Calculated properties

At the DFT-r2SCAN level, V substituting for Mn in MnFeIr2Co2Ga2 (P-4m2) (1 in 4) shows a substitution energy of -0.51 eV.
At the PET-MAD-S 1.6 (machine-learned potential) level, ordered In₀.₅Ga₁.₅NSb (#160) shows an energy of formation of 0.11 eV/atom.
According to DFT-r2SCAN, the (010) surface plane of Sn₅Se₆ (#12) (t_film = 18.4 Å) has a computed band gap of 0.00 eV.
At the DFT-r2SCAN level, Ta3W3B4 (C2) shows a lattice constant a of 8.606 Å, a lattice constant b of 8.551 Å and a lattice constant c of 3.255 Å.
At the DFT-HSE06 level, SrLaAgSe₃ (#11) shows a computed band gap of 1.95 eV.
According to DFT-HSE06, the (100) surface plane of ordered Cd₀.₅Zn₀.₅O (#33) (t_film = 5.9 Å) has an electron affinity of 4.17 eV.
At the DFT-PBEsol level, a neutral hydrogen vacancy (V_H) (site 3 of 3) in RbKCaH₄ (#107) (supercell of 35 atoms) shows a net spin moment of the cell of 1 μB and a largest spin moment on one atom of 0.053 μB.
According to DFT-PBEsol, zinc on the germanium site (Zn_Ge) in ScFeGe (#139) (on 1 of 10 sublattice sites) has a substitution energy of 1.80 eV.
According to DFT-r2SCAN, antimony on the tellurium site (Sb_Te) in a sheet of ordered Hf₀.₅Zr₀.₅STe (Sb doping level: 12.5%) has a work function of 5.39 eV.
According to DFT-HSE06, a (110) film of LaScAgGa (ca. 13 Å thick, outermost gallium exchanged for indium) has a work function of 3.23 eV.
At the r²SCAN+SOC level, Hf5Zr3N4 (Cm) (remark: doubtful: it includes the strain energy of another functional's geometry) shows an energy of mixing from Hf2N and Zr2N in the P-3m1 structure of -0.241 meV/atom.
According to DFT-HSE06, La2PoH4 (R-3m) has a computed widest gap near the Fermi level of 2.124 eV and a computed gap between filled and empty levels of 2.124 eV.